[HSE06 on r2SCAN+rVV10 geometries] a free-standing (110) film of 3 cation layers cut from polar orthorhombic (Pmn21) HfO2, indexed on a 3.4 × 5.1 × 3.8 Å cell, bare (remark: not checked against measurements; the k-mesh can miss a band edge): electron affinity measured from the bulk EC to the mean of the two surface vacuum levels = 2.42 eV
[r2SCAN+rVV10] free-standing (011) slab of polar orthorhombic (Pca21) ZrO2 with 8 cation layers, in-plane lattice biaxially strained by -3%, c is the polar axis, negative face decorated with H⁺ and positive face with OH⁻, each at 1 per 36 Å² (remark: not checked against measurements; it may have no barrier to the lower form; sensitive to the arrangement of H; only metastable; the k-mesh can miss a band edge): electron affinity χ of the positively poled surface, referenced to the bulk conduction band minimum = 2.81 eV, bulk-referenced electron affinity (negative polarization face) = 1.78 eV
[r2SCAN+rVV10] free-standing (011) slab of polar orthorhombic (Pca21) Hf0.5Zr0.5O2 with 8 cation layers, polar axis along c, alternating Hf/Zr layers, 3 F⁻ added to the positive face and 3 F substituted for O on the negative face per 1×2 cell (75 Å²) (remark: not checked against measurements; the k-mesh can miss a band edge): electron affinity χ of the positively poled surface, referenced to the bulk conduction band minimum = 2.57 eV, bulk-referenced electron affinity (negative polarization face) = 2.58 eV
[one-shot HSE06 on r2SCAN+rVV10 orbitals and geometries] freestanding (110)-oriented film of TiO2 in the α-PbO2 structure (Pbcn, 6 cation layers thick), hkl relative to a 4.5 Å × 5.5 Å × 4.9 Å cell, unpassivated (remark: not checked against measurements; one-shot gaps come out too wide in this compound; the k-mesh can miss a band edge): electron affinity measured from the bulk EC to the mean of the two surface vacuum levels = 3.58 eV